Computed values

Task: estimate the HSE06 result for a Si atom (bonded to 3 O at 1.62 to 1.63 Å and 1 Si at 2.37 Å; 1.2 Å from the defect's centre; 5.2 Å into the amorphous SiO2 from the interface) at an O vacancy (charge 0; 5.7 Å into the amorphous SiO2 from the interface) in a stack of amorphous SiO2 on amorphous InGaZnO4 (model 2) (remark: one small model of the interface).
Answer: intrinsic-atomic-orbital (IAO) charge of Si (ground state) 1.40 e

Q: What does HSE06 give for a Si atom (bonded to 4 Si at 2.35 to 2.37 Å; 4.1 Å from the defect's centre; 8.6 Å into the Si from the interface) at interstitial H (charge +1; 7.8 Å into the Si from the interface) in a stack of Al₂O₃/Si(001) stack (remark: one small model of the interface)?
A: The intrinsic-atomic-orbital (IAO) charge of Si (ground state) is 0.01 e.

Task: estimate the HSE06 result for a Si atom (bonded to 4 Si at 2.36 to 2.37 Å; 2.5 Å from the defect's centre; 0.7 Å into the Si from the interface) at interstitial H (charge -1; 1.9 Å into the Si from the interface) in a stack of pseudomorphic Si on Si0.75Ge0.25(001) (remark: one small model of the interface).
Answer: intrinsic-atomic-orbital (IAO) charge of Si (ground state) 0.02 e

Task: estimate the HSE06 result for a Si atom (bonded to 3 O at 1.59 to 1.90 Å and 1 Si at 2.35 Å; bonded to the added O; at the Si0.75Ge0.25/SiO2 interface at the channel's upper face) at a Si dangling bond (backed by one Ge, one O and one Si) with added O (charge +1; 0.2 Å into the Si0.75Ge0.25 from the Si0.75Ge0.25/SiO2 interface at the channel's upper face) in a stack of HfO₂/SiO₂ on (001) Si₀.₇₅Ge₀.₂₅ coherently strained to silicon (remark: one small model of the interface; the alloy is an ordered stand-in; the defect has rebonded away from its first site).
Answer: intrinsic-atomic-orbital (IAO) charge of Si (ground state) 1.36 e

Q: What does HSE06 give for a Si atom (bonded to 4 O at 1.59 to 1.63 Å; bonded to the added O; 4.3 Å into the amorphous SiO2 from the interface) at a Si dangling bond (backed by three O) with added OH (charge 0; 4.5 Å into the amorphous SiO2 from the interface) in a stack of SiO₂ on Si₀.₇₅Ge₀.₂₅(110) biaxially strained to the Si lattice constant (remark: one small model of the interface)?
A: The intrinsic-atomic-orbital (IAO) charge of Si (ground state) is 1.84 e.

Q: What does HSE06 give for a Si atom (bonded to 2 O at 1.63 to 1.64 Å and 2 Si at 2.37 to 2.44 Å; 4.6 Å from the defect's centre; 0.2 Å into the Si from the Si/SiO2 interface at the channel's upper face) at interstitial H (charge +1; 0.9 Å into the Si from the Si/SiO2 interface at the channel's upper face) in a stack of film of HfO₂ on SiO₂-covered Si(001) (remark: one small model of the interface)?
A: The intrinsic-atomic-orbital (IAO) charge of Si (ground state) is 1.10 e.

Q: What does HSE06 give for a Si atom (bonded to 4 Si at 2.34 to 2.35 Å; 2.6 Å from the defect's centre; 7.5 Å into the Si from the interface) at interstitial H (charge -1; 7.3 Å into the Si from the interface) in a stack of coherently strained Si₀.₅Ge₀.₅ on (001) silicon (remark: one small model of the interface)?
A: The intrinsic-atomic-orbital (IAO) charge of Si (ground state) is -0.01 e.

Task: estimate the HSE06 result for a Si atom (bonded to 4 Si at 2.31 to 2.36 Å; 2.4 Å from the defect's centre; 4.8 Å into the Si from the interface) at a Si vacancy (charge +1; spin moment 1 μB; 3.4 Å into the Si from the interface) in a stack of SiO2 on Si(001) (model 3) (remark: one small model of the interface; atoms move off their sites; the defect has rebonded away from its first site).
Answer: intrinsic-atomic-orbital (IAO) charge of Si (ground state) 0.01 e

Task: estimate the HSE06 result for a Si atom (bonded to 3 C at 1.97 to 2.01 Å; 3.0 Å from the defect's centre; 0.5 Å into the 4H-SiC from the interface at the Si face (0001) of 4H-SiC) at an O vacancy with added H (charge -1; 1.6 Å into the amorphous SiO2 from the interface at the Si face (0001) of 4H-SiC) in a stack of N-incorporated SiO₂ on the polar surfaces of 4H-SiC (remark: one small model of the interface; a lower structure may be missing).
Answer: intrinsic-atomic-orbital (IAO) charge of Si (ground state) 0.26 e

Q: What does HSE06 give for a Si atom (bonded to 1 H at 1.45 Å and 3 O at 1.61 to 1.71 Å; bonded to the added H; 1.2 Å into the amorphous SiO2 from the SiO2/Hf0.5Zr0.5O2 interface nearest the channel's lower face) at interstitial H (charge -1; 2.2 Å into the amorphous SiO2 from the SiO2/Hf0.5Zr0.5O2 interface nearest the channel's lower face) in a stack of Hf0.5Zr0.5O2/SiO2 on Si(001) (remark: one small model of the interface)?
A: The intrinsic-atomic-orbital (IAO) charge of Si (ground state) is 1.51 e.

Q: What does HSE06 give for a Si atom (bonded to 3 N at 1.71 to 1.81 Å; 3.4 Å from the defect's centre; 5.7 Å into the amorphous Si3N4 from the other interface) at an N vacancy (charge 0; spin moment 1 μB; 5.8 Å into the amorphous Si3N4 from the interface) in a stack of SiO2 on Si3N4 (remark: one small model of the interface; atoms move off their sites; a lower structure may be missing)?
A: The intrinsic-atomic-orbital (IAO) charge of Si (ground state) is 1.10 e.